Calculated properties

OFR2 gives YPtAl in Pnma a calculated band gap of 0.00 eV.
DFT-HSE06 gives a (11-20) surface slab of Y4C2Te (approximately 7 Å thick, indexed in the ordered unit cell, with S on the outermost Te sites) a calculated band gap of 0.00 eV.
DFT-PBEsol gives Ti8Ta6Al intermetallic in R-3, No. 148 a calculated band gap of 0.00 eV.
DFT-r2SCAN gives MgIn2SeSTe2 in P1, No. 1 a calculated band gap of 1.58 eV.
DFT-PBEsol gives the (010) surface of NbW3Mo8 in Cmmm (4.7 Å film) a calculated band gap of 0.00 eV.
HISS predicts that Ba6IrPt intermetallic in R-3, No. 148 has a calculated band gap of 0.00 eV.
WC predicts that a (101) slab of V4SiSb2 in I4/mcm, No. 140 (slab thickness = 6.3 Å) has a calculated band gap of 0.00 eV.
DFT-PBEsol gives Hf2NiAs in P21/m a calculated band gap of 0.00 eV.
r2SCAN+D3(BJ)+SOC gives a (10-10) slab of Rh2Au3Zn4 intermetallic in P-3m1, No. 164 (slab thickness = 11.1 Å) a calculated band gap of 0.00 eV.
DFT-HSE06 gives the (10-11) surface of YAlSi2 in P-3m1 (10.1 Å film) a calculated band gap of 0.00 eV.
DFT-HSE06 gives the (100) surface of MgZnO2 in Pmmn (4.5 Å film) a calculated band gap of 1.10 eV. Experiment gives Mg0.5Zn0.5O (alloy) a band gap of 4.5 eV (film).
DFT-HSE06 gives cobalt silicide (Co5Si) in P4/mmm, No. 123 a calculated band gap of 0.00 eV.
DFT-HSE06 gives Cu8SiGe3 in I4mm, No. 107 a calculated band gap of 0.00 eV.
DFT-r2SCAN gives InB2As3 in Imm2 a calculated band gap of 0.35 eV.
DFT (LDA) gives the (11-20) surface of IrCo2Ni in P-6m2 (7.8 Å film) a calculated band gap of 0.00 eV.
SCAN+rVV10 predicts that calcium titanium fluoride (CaTiF6) in C2/m, No. 12 has a calculated band gap of 5.48 eV.
rMS-RPBEl predicts that Ca2HfIr3 intermetallic in P6_3/mmc, No. 194 has a calculated band gap of 0.00 eV.
DFT-HSE06 gives Cu2MnSiS4 in I-42m a calculated band gap of 2.24 eV.
DFT-HSE06 gives a (11-20) slab of SrAu2Ga2Sn intermetallic in P-3m1, No. 164 (slab thickness = 6.8 Å) a calculated band gap of 0.00 eV.
HISS+SOC predicts that a (11-20) slab of PbSn2Se2Te in P3m1, No. 156 (slab thickness = 4.3 Å) has a calculated band gap of 1.64 eV.
DFT-PBEsol gives Mg2Cd3STe4 in R3m, No. 160 a calculated band gap of 0.89 eV.
HSE03 predicts that an ultrathin sheet of TiSn4S5Se5 in Cm, No. 8 (layer count 2) has a calculated band gap of 0.77 eV.
MS-PBEl gives the (110) surface of Sc2PtPd in Fm-3m (13.8 Å film) a calculated band gap of 0.00 eV.
PBEsol+DMFT predicts that a (111) film of TiAl3 (about 11 Å thick, with Co for the outermost Al) has a calculated band gap of 0.00 eV.